1. (10-14)-oriented Al4Ti3C6 surface in #166, a half layer of Ti termination above Al and 2 C: r2SCAN meta-GGA work function Φ 4.0 eV
2. (111)-oriented InPt2Sc surface in #225, In termination above Pt: r2SCAN meta-GGA work function Φ 4.2 eV
3. (100)-oriented Al4Co5Mn surface in #123, 5 Co termination above MnAl4: r2SCAN meta-GGA work function Φ 4.2 eV
4. (011)-oriented Ni5CaSi2 surface in #71, a half layer of Ca termination above Ni: r2SCAN meta-GGA work function Φ 2.8 eV
5. (10-10)-oriented PdCoSb2 surface in #164, Sb termination above CoPd: r2SCAN meta-GGA work function Φ 4.8 eV
6. (001)-oriented Pt2Y3Si2 surface in #63, YPt termination above Y: r2SCAN meta-GGA work function Φ 3.6 eV
7. (100)-oriented ZnPt5As surface in #123, a half layer of Pt2Zn termination above Pt3As: r2SCAN meta-GGA work function Φ 5.0 eV
8. YWB4 in Pbam, (100) surface, ending in B (out of YWB) over B, YW (out of YWB), B, B, B, B, YWB, B, B, YWB and B: r2SCAN meta-GGA work function Φ 4.3 eV
9. (10-11)-oriented AuNi3Si6 surface in #166, a half layer of Ni termination above Si, Si, Si, Ni and Au: r2SCAN meta-GGA work function Φ 4.7 eV
10. (101)-oriented In3Zr surface in #139, In termination above In, In and Zr: r2SCAN meta-GGA work function Φ 4.5 eV
11. (01-12)-oriented Ni3Ca surface in #166, 3 Ni termination above Ca: r2SCAN meta-GGA work function Φ 3.5 eV
12. (111)-oriented Cu3Au-type Ir3Zr surface, Ir3Zr termination above Ir3Zr: r2SCAN meta-GGA work function Φ 4.7 eV
13. (100)-oriented Al12AuY4 surface in #229, a half layer of Al termination above AuAl8: r2SCAN meta-GGA work function Φ 4.3 eV
14. (001)-oriented Zr3P surface in #86, Zr (out of ZrP) termination above P (out of ZrP), Zr, Zr, Zr, Zr, ZrP, ZrP and Zr: r2SCAN meta-GGA work function Φ 3.6 eV
15. (001)-oriented Mg2Sc3 surface in #123, Mg termination above Sc, Mg, Sc, Mg, Sc and Mg: r2SCAN meta-GGA work function Φ 3.5 eV
16. Ti2V3C4 in C2/m, (31-2) surface, ending in Ti2V3C4 over Ti2V3C4: r2SCAN meta-GGA work function Φ 4.0 eV
17. (100)-oriented A15 niobium-germanium surface, Nb2Ge termination above Nb: r2SCAN meta-GGA work function Φ 4.0 eV
18. (101)-oriented Tl3Ce5 surface in #140, Ce termination above Ce: r2SCAN meta-GGA work function Φ 2.8 eV
19. (110)-oriented Sc5CP2 surface in #55, P termination above 2 Sc: r2SCAN meta-GGA work function Φ 3.2 eV
20. (111)-oriented lacunar spinel Mo4AlS8 surface in #216, Mo termination above 3 S: r2SCAN meta-GGA work function Φ 3.4 eV
21. Ti2In5 in P4/mbm, (100) surface, ending in In over In and Ti: r2SCAN meta-GGA work function Φ 4.1 eV
22. (100)-oriented PtNi2Hf surface in #123, NiPt termination above HfNi: r2SCAN meta-GGA work function Φ 4.8 eV
23. Li5In4 in P-3m1, (10-11) surface, ending in Li over In, Li and In: r2SCAN meta-GGA work function Φ 3.6 eV
24. (111)-oriented D03 AlCu3 surface, Cu termination above Al: r2SCAN meta-GGA work function Φ 4.2 eV
25. (0001)-oriented CdHgTeS surface in #160, Te termination above Hg: r2SCAN+rVV10 work function Φ 5.8 eV
26. (011)-oriented IrRu7O16 surface in #71, a half layer of Ru termination above O, RuO2, O, Ru, O and IrO2: r2SCAN meta-GGA work function Φ 5.0 eV
27. (001)-oriented Cu4Zr3Si4 surface in #71, Zr termination above 2 Cu: r2SCAN meta-GGA work function Φ 3.7 eV
28. (001)-oriented Ta3ZrC4 surface in #139, Ta2C2 termination above ZrTaC2: r2SCAN meta-GGA work function Φ 3.6 eV
29. BaPdAs2 in Cmcm, (010) surface, ending in As over Ba: r2SCAN meta-GGA work function Φ 4.5 eV
30. Yb-123 (Cu3YbBa2O7), (001) surface plane, Ba termination above O: r2SCAN meta-GGA work function Φ 1.9 eV
31. (110)-oriented BiSn3As4 surface in #65, SnBi termination above 2 As: r2SCAN+rVV10 work function Φ 4.2 eV
32. (001)-oriented Ir8Ca4As7 surface in #11, Ir termination above As and CaAs: r2SCAN meta-GGA work function Φ 4.1 eV